tetragonal palladium silver telluride (Pd5AgTe) (No. 123) | DFT (r2SCAN) | d_NN(Pd–Te) 2.65 Å | d_NN(Pd–Ag) 2.82 Å | nearest-neighbour spacing d(Pd–Pd) 2.82 Å
cubic neodymium rhodium germanide (Nd3Rh4Ge13) (No. 223) | DFT (r2SCAN) | d_NN(Rh–Ge) 2.50 Å | nearest-neighbour spacing d(Ge–Ge) 2.65 Å | d_NN(Nd–Ge) 3.18 Å
monoclinic sodium manganese indium bromide (NaMnInBr4) (No. 11) | r²SCAN+U+rVV10 | d_NN(Mn–Br) 2.49 Å | d_NN(Na–Br) 2.93 Å | d_NN(In–Br) 3.14 Å
orthorhombic scandium iron silicide (Sc3FeSi3) (No. 62) | DFT (r2SCAN) | d_NN(Fe–Si) 2.36 Å | nearest-neighbour spacing d(Si–Si) 2.41 Å | d_NN(Sc–Si) 2.71 Å